{"compound": "Rb2NaYCl6", "space_group": "P21/c", "method": "r²SCAN+rVV10", "formation energy [eV/atom]": -2.49}